DFT results

r2SCAN+rVV10 gives Os8AlGa (space group P4/m, no. 83) (superlattice with a 1 + 1 repeat) an electronic DOS in a window of about ±0.4 eV centered on the Fermi energy of 0.916 states/eV per atom.
r2SCAN meta-GGA predicts that AgPtCu2 (space group P2/c, no. 13) (superlattice with a 4 + 4 repeat) has an electronic DOS in a window of about ±0.4 eV centered on the Fermi energy of 0.329 states/eV per atom.
r2SCAN meta-GGA predicts that Hf2Zr2C3S (space group Cmm2, no. 35) (superlattice with a 2 + 2 repeat) has an electronic DOS in a window of about ±0.4 eV centered on the Fermi energy of 0.235 states/eV per atom.
r2SCAN meta-GGA predicts that Zr2PdPtCu2In2 (space group Pmmm, no. 47) (superlattice with a 2 + 2 repeat) has an electronic DOS in a window of about ±0.4 eV centered on the Fermi energy of 0.406 states/eV per atom.
HSE06 hybrid DFT predicts that CaLaTe2 (space group P4/mmm, no. 123) has an electronic DOS in a window of about ±0.4 eV centered on the Fermi energy of 0.324 states/eV per atom.
r2SCAN meta-GGA gives theta-TaN an electronic DOS in a window of about ±0.4 eV centered on the Fermi energy of 0.040 states/eV per atom.
rSCAN predicts that HfSb2 (space group P4/nmm, no. 129) has an electronic DOS in a window of about ±0.4 eV centered on the Fermi energy of 0.332 states/eV per atom.
vdW-DF-cx gives A15 Nb3Sb an electronic DOS in a window of about ±0.4 eV centered on the Fermi energy of 0.780 states/eV per atom.
BLYP gives NiPtCu6 (space group I4mm) (1 + 1 superlattice) an electronic DOS in a window of about ±0.4 eV centered on the Fermi energy of 0.388 states/eV per atom.
BLYP gives TiCrAu10 (space group Pmmm, no. 47) (superlattice with a 1 + 1 repeat) an electronic DOS in a window of about ±0.4 eV centered on the Fermi energy of 0.588 states/eV per atom, a spin polarisation near the Fermi level of 18.42 % and a largest local magnetic moment (spin contribution) of 3.864 μ_B.
optB88-vdW gives TaTiSi (space group P4/nbm, no. 125) (superlattice with a 2 + 2 repeat) an electronic DOS in a window of about ±0.4 eV centered on the Fermi energy of 0.600 states/eV per atom.
BEEF-vdW predicts that In4HgSeTe2 (space group P2/m, no. 10) has an electronic DOS in a window of about ±0.4 eV centered on the Fermi energy of 0.386 states/eV per atom.
r2SCAN meta-GGA predicts that U2SOTe2 (space group P-4m2) (1 + 1 superlattice) has an electronic DOS in a window of about ±0.4 eV centered on the Fermi energy of 0.542 states/eV per atom, a spin polarisation near the Fermi level of 91.51 % and a largest local magnetic moment (spin contribution) of 2.077 μ_B.
WC gives Hf4C3S (space group Cmmm, no. 65) an electronic DOS in a window of about ±0.4 eV centered on the Fermi energy of 0.255 states/eV per atom.
DFT (PBEsol) predicts that Ti2ZnO (space group Cmcm, no. 63) has an electronic DOS in a window of about ±0.4 eV centered on the Fermi energy of 0.701 states/eV per atom.
DFT (PBEsol) predicts that ScTiAu2 (space group P2/m, no. 10) (superlattice with a 2 + 2 repeat) has an electronic DOS in a window of about ±0.4 eV centered on the Fermi energy of 0.879 states/eV per atom, a spin polarisation near the Fermi level of 8.13 %, a Hill-averaged shear modulus GH of 30.40 GPa, a Young's modulus (Voigt–Reuss–Hill average) of 84.56 GPa, a largest local magnetic moment (spin contribution) of 0.707 μ_B and a ν_VRH of 0.391.
r2SCAN meta-GGA gives Y2AlSn2 (space group Immm, no. 71) an electronic DOS in a window of about ±0.4 eV centered on the Fermi energy of 0.488 states/eV per atom.
r2SCAN meta-GGA predicts that TiVB2 (space group C2/m, no. 12) (superlattice with a 4 + 4 repeat) has an electronic DOS in a window of about ±0.4 eV centered on the Fermi energy of 0.427 states/eV per atom.
DFT (PBEsol) predicts that Zr2SnPt (space group C2/m) (4 + 4 superlattice) has an electronic DOS in a window of about ±0.4 eV centered on the Fermi energy of 0.671 states/eV per atom.
HSE06 hybrid DFT predicts that PdCuIn2Bi (space group P3m1, no. 156) has an electronic DOS in a window of about ±0.4 eV centered on the Fermi energy of 0.314 states/eV per atom.
r2SCAN meta-GGA predicts that LaCuZn2Ge (space group Imm2, no. 44) has an electronic DOS in a window of about ±0.4 eV centered on the Fermi energy of 0.358 states/eV per atom.
r2SCAN meta-GGA gives HfZrIr3Ni3 (space group Pmmm, no. 47) (superlattice with a 2 + 2 repeat) an electronic DOS in a window of about ±0.4 eV centered on the Fermi energy of 0.761 states/eV per atom.
r2SCAN meta-GGA predicts that Ag4InGa (space group Amm2, no. 38) (superlattice with a 1 + 1 repeat) has an electronic DOS in a window of about ±0.4 eV centered on the Fermi energy of 0.267 states/eV per atom.
HSE06 hybrid DFT gives TaTiW2 (space group P4/mmm, no. 123) (superlattice with a 1 + 1 repeat) an electronic DOS in a window of about ±0.4 eV centered on the Fermi energy of 0.963 states/eV per atom.